Simulation summary

RPBE predicts that the MgIr2PtGe2(001) surface in Pnma has a RPBE-calculated hydrogen adsorption energy ΔE_H* of -0.24 eV, an OH adsorption energy (RPBE) of -0.38 eV and a RPBE adsorption energy of H relative to that of OH of 0.14 eV.
RPBE predicts that the MgNi2Si2(11-20) surface in P-3m1 has a RPBE-calculated hydrogen adsorption energy ΔE_H* of -0.12 eV.
RPBE predicts that the Pt6Cu5As(123) surface in Immm has a RPBE-calculated hydrogen adsorption energy ΔE_H* of -0.40 eV, a CH3 adsorption energy (RPBE) of 0.75 eV and a RPBE adsorption energy of H relative to that of CH3 of -1.15 eV.
RPBE predicts that the YPtGe(101) surface in Pnma has a RPBE-calculated hydrogen adsorption energy ΔE_H* of -0.36 eV, a CH3 adsorption energy (RPBE) of 0.77 eV and a RPBE adsorption energy of H relative to that of CH3 of -1.12 eV.
RPBE gives the (001) surface of PdAu9Ta12N10 in Pm a RPBE-calculated hydrogen adsorption energy ΔE_H* of 0.26 eV, an OH adsorption energy (RPBE) of 1.24 eV and a RPBE adsorption energy of H relative to that of OH of -0.99 eV.
RPBE gives the (0001) surface of LiSc2Te4 in R-3m a RPBE-calculated hydrogen adsorption energy ΔE_H* of 0.25 eV.
RPBE predicts that the Sc3ZrN4(100) surface in I4/mmm (slab: large) has a RPBE-calculated hydrogen adsorption energy ΔE_H* of 0.39 eV.
RPBE gives the (01-18) surface of ScHf2ZrC2N2 in R3m a RPBE-calculated hydrogen adsorption energy ΔE_H* of -0.10 eV.
RPBE gives the Cu7Se4(001) surface in Cmm2 (slab: large) a RPBE-calculated hydrogen adsorption energy ΔE_H* of 0.02 eV, a CO adsorption energy (RPBE) of -0.64 eV and a RPBE adsorption energy of H relative to that of CO of 0.66 eV.
RPBE predicts that the (11-20) surface of Sm2Mg2NiCuBi4 in P3m1 (remark: relaxed again to a volume 12% larger than its try's) has a RPBE-calculated hydrogen adsorption energy ΔE_H* of -0.12 eV.
RPBE gives the Ta8Nb8InSe6S(001) surface in Pmm2 (remark: relaxed again to a c axis 29% longer than its try's) a RPBE-calculated hydrogen adsorption energy ΔE_H* of 0.10 eV, a RPBE-calculated nitrogen adsorption energy ΔE_N* of -1.15 eV and a ΔE_H* − ΔE_N* (RPBE) of 1.25 eV.
RPBE gives the IrPd12Pt3Sb16(10-10) surface in P-3m1 a RPBE-calculated hydrogen adsorption energy ΔE_H* of -0.16 eV, a RPBE-calculated sulfur adsorption energy ΔE_S* of -0.15 eV and a ΔE_H* − ΔE_S* (RPBE) of -0.02 eV.